formula  space group  case  functional  remark  result
orthorhombic AgSr2Zn  Amm2, no. 38  -  HSE06  -  density of states within about 0.2 eV of the Fermi level 0.628 states/eV per atom; mean Fermi velocity 4.882 10⁵ m/s; shear modulus (Hill average) 9.59 GPa; Young's modulus (Hill average) 25.46 GPa; Poisson's ratio (Hill average) 0.328; longitudinal speed of sound in a polycrystal 2.915 km/s
monoclinic AgCl6KSb  C2, no. 5  same cell size and shape as KAgBiCl6  MS1  doubtful: the average over energy may be far from the value at the Fermi level itself, and can even change the other way  density of states within about 0.2 eV of the Fermi level 0.604 states/eV per atom
hexagonal Au2Ni3Y  P6/mmm, no. 191  same cell size and shape as YNi3Cu2  HSE06  -  density of states within about 0.2 eV of the Fermi level 0.296 states/eV per atom; spin polarisation near the Fermi level 13.60 %; largest spin moment on one atom 0.705 μB
monoclinic HgPb2Se4Sn  P2/m, no. 10  -  r2SCAN  -  density of states within about 0.2 eV of the Fermi level 0.106 states/eV per atom
LaTaNi2Ge2  P-3m1  -  LDA  -  density of states within about 0.2 eV of the Fermi level 0.729 states/eV per atom
AgNi2VS4  P-42m  -  optB86b-vdW  -  density of states within about 0.2 eV of the Fermi level 0.794 states/eV per atom; spin polarisation near the Fermi level -52.49 %; largest spin moment on one atom 0.536 μB
ScNi4Au  F-43m  -  rev-vdW-DF2  -  density of states within about 0.2 eV of the Fermi level 1.059 states/eV per atom
WPt5  P-62m  -  WC  -  density of states within about 0.2 eV of the Fermi level 1.065 states/eV per atom
YRu2Ga2B  P4/mmm  -  vdW-DF3-opt1  -  density of states within about 0.2 eV of the Fermi level 0.334 states/eV per atom
tetragonal AuPt3Zn4  P4/mmm, no. 123  -  HISS+SOC  -  density of states within about 0.2 eV of the Fermi level 0.208 states/eV per atom
tetragonal GaIrMg  I4mm, no. 107  biaxial ε∥ = -1%, (001) plane  rSCAN  -  density of states within about 0.2 eV of the Fermi level 0.323 states/eV per atom; mean Fermi velocity 3.317 10⁵ m/s
orthorhombic Hf3N4Ta  Pmm2, no. 25  +2.25% [100] uniaxial strain  HSE06  -  density of states within about 0.2 eV of the Fermi level 0.269 states/eV per atom
orthorhombic Fe2OsRuSi4Sr2  C222, no. 21  -  HSE06  not the ground state  density of states within about 0.2 eV of the Fermi level 0.272 states/eV per atom; spin polarisation near the Fermi level 15.53 %; largest spin moment on one atom 2.939 μB
CsCl-type InRh  -  biaxial ε∥ = -1.6%, (110) plane  r2SCAN  -  density of states within about 0.2 eV of the Fermi level 0.531 states/eV per atom; mean Fermi velocity 4.396 10⁵ m/s; energy relative to the unstrained cell 7.336 meV/atom; mean in-plane stress, positive in tension -4.678 GPa
tetragonal Ge3RhSr  I4mm, no. 107  5 GPa  HSE06  -  density of states within about 0.2 eV of the Fermi level 0.268 states/eV per atom
rhombohedral FeHf2Mn3  R-3m, no. 166  +2% [0001] uniaxial strain  optB86b-vdW  -  density of states within about 0.2 eV of the Fermi level 0.984 states/eV per atom; spin polarisation near the Fermi level -4.03 %; largest spin moment on one atom 1.430 μB